At the r²SCAN level, SrAcFe3O7 (space group P2_1, no. 4) shows a volumetric mass density of 5.48 g/cm³, an E_hull (compound itself excluded from the hull) of 26 meV atom⁻¹ and a cohesive energy (E_coh) of 5.67 eV/atom.
According to r2SCAN+rVV10, InGaSe (space group R-3m, no. 166) has a volumetric mass density of 5.62 g/cm³, an E_hull (compound itself excluded from the hull) of 66 meV atom⁻¹, a cohesive energy (E_coh) of 3.18 eV/atom and a DOS at EF of 0.09 per eV per atom.
According to r²SCAN, NiCo2S6 (space group Pbca, no. 61) has a volumetric mass density of 4.70 g/cm³, an E_hull (compound itself excluded from the hull) of 8 meV atom⁻¹, a cohesive energy (E_coh) of 3.98 eV/atom and a DOS at EF of 0.23 per eV per atom.
According to r2SCAN+U, Ti11V13O54 (space group P-1, no. 2) has a volumetric mass density of 2.37 g/cm³ and an E_hull (compound itself excluded from the hull) of 74 meV atom⁻¹.
At the r2SCAN+rVV10 level, Bi2WTe5 (space group P2_1/m, no. 11) shows a volumetric mass density of 7.91 g/cm³, an E_hull (compound itself excluded from the hull) of 127 meV atom⁻¹, a cohesive energy (E_coh) of 3.33 eV/atom and a DOS at EF of 0.18 per eV per atom.
According to r2SCAN+rVV10, YAl3Se6 (space group P2_1/m, no. 11) has a volumetric mass density of 4.09 g/cm³ and a cohesive energy (E_coh) of 4.43 eV/atom.
According to r²SCAN, YFe2Co2Cu (space group Amm2, no. 38) has a volumetric mass density of 7.32 g/cm³, an E_hull (compound itself excluded from the hull) of 184 meV atom⁻¹, a cohesive energy (E_coh) of 4.51 eV/atom and a DOS at EF of 0.62 per eV per atom.
At the r²SCAN level, Rb6Ba4Ni5Ir5O30 (space group R-3m, no. 166) shows a volumetric mass density of 6.70 g/cm³, an E_hull (compound itself excluded from the hull) of 42 meV atom⁻¹, a cohesive energy (E_coh) of 4.59 eV/atom and a DOS at EF of 0.28 per eV per atom.
According to r²SCAN, BaCr5Fe3 (space group P-3m1, no. 164) has a volumetric mass density of 5.95 g/cm³, an E_hull (compound itself excluded from the hull) of 96 meV atom⁻¹, a cohesive energy (E_coh) of 3.62 eV/atom and a DOS at EF of 0.39 per eV per atom.
According to r²SCAN, SrBiNbO5 (space group Pca2_1, no. 29) has a volumetric mass density of 6.71 g/cm³, an E_hull (compound itself excluded from the hull) of 45 meV atom⁻¹ and a cohesive energy (E_coh) of 5.65 eV/atom.
At the r²SCAN level, Mn2Ti3N5 (space group P4/mmm, no. 123) shows a volumetric mass density of 4.31 g/cm³, an E_hull (compound itself excluded from the hull) of 304 meV atom⁻¹, a cohesive energy (E_coh) of 5.55 eV/atom and a DOS at EF of 0.30 per eV per atom.
According to r2SCAN+rVV10, SrSnO2 (space group Pbca) has a volumetric mass density of 5.45 g/cm³, an E_hull (compound itself excluded from the hull) of 43 meV atom⁻¹ and a cohesive energy (E_coh) of 5.11 eV/atom.
According to r²SCAN, Sr3CoNbN4 (space group P21/c) has a volumetric mass density of 4.92 g/cm³, an E_hull (compound itself excluded from the hull) of 26 meV atom⁻¹ and a cohesive energy (E_coh) of 5.00 eV/atom.
At the r²SCAN level, SrPtZn4 (space group P-6m2, no. 187) shows a volumetric mass density of 8.23 g/cm³, an E_hull (compound itself excluded from the hull) of 44 meV atom⁻¹, a cohesive energy (E_coh) of 2.67 eV/atom and a DOS at EF of 0.51 per eV per atom.
According to r²SCAN, PtGaSi2 (space group R-3m, no. 166) has a volumetric mass density of 7.20 g/cm³, an E_hull (compound itself excluded from the hull) of 117 meV atom⁻¹, a cohesive energy (E_coh) of 4.77 eV/atom and a DOS at EF of 0.26 per eV per atom.
According to r2SCAN+rVV10, ScS2 (space group P-1, no. 2) has a volumetric mass density of 3.04 g/cm³, an E_hull (compound itself excluded from the hull) of 58 meV atom⁻¹ and a cohesive energy (E_coh) of 5.24 eV/atom.